Calculated properties

GW (G0W0 from HSE06) run on lithium tin oxide Li₄SnO₄ (Cmcm, No. 63) finished: theoretical bandgap energy = 5.7 eV